First-principles data

Formula  Symmetry  Case  Functional  Work function Φ [eV]
La3Pt2(21-31) surface  R-3, rhombohedral  -  r²SCAN  2.88
Sc2SnTe(010) surface  Cmcm, orthorhombic  -  r2SCAN+rVV10  3.52
YFe2B6(121) surface  Immm, orthorhombic  no spin  r²SCAN  4.43
Ta2Al3(111) surface  C2/m, monoclinic  -  r²SCAN  4.56
Fe2Al13  P-1  (012) surface  r²SCAN  4.13
ScNbB3(101) surface  Cmcm, orthorhombic  -  r²SCAN  3.82
Li4LaPd2  P42/mnm  (110) surface  r²SCAN  2.84
ZrCu2Zn(331) surface  Fm-3m, cubic  -  r²SCAN  4.31
Sc5Sb4Se(105) surface  Immm, orthorhombic  -  r2SCAN+rVV10  3.99
HfZr4N(111) surface  C2/c, monoclinic  -  r²SCAN  3.57
RhCu2  P-3m1  (10-10) surface  r²SCAN  4.65
Mo2MnB2(210) surface  P4/mbm, tetragonal  -  r²SCAN  4.56
ScZr2Si2(310) surface  P4/mbm, tetragonal  -  r2SCAN+rVV10  3.75
Fe4RhGa2(0001) surface  R-3m, rhombohedral  -  r²SCAN  4.61
Ti2V2C3(101) surface  C2/m, monoclinic  -  r²SCAN  4.05
CaAu(150) surface  Cmcm, orthorhombic  -  r²SCAN  2.95
Ag8Al3(31-2) surface  C2/m, monoclinic  -  r²SCAN  4.65
CeCo2Ge2(105) surface  I4/mmm, tetragonal  -  r²SCAN  3.75
YWN2  Pnma  (111) surface  r²SCAN  3.53
SmMg2Pt  Cmcm  (130) surface  r²SCAN  3.50
ZrCuGe(112) surface  Pnma, orthorhombic  -  GGA-PBEsol  4.28
V3Mn2Ru(116) surface  P4/mmm, tetragonal  -  r²SCAN  3.94
B2 TiIr(110) surface  -  -  r2SCAN+rVV10  4.29
Mn5Al8  I-43m  (110) surface  r²SCAN  4.33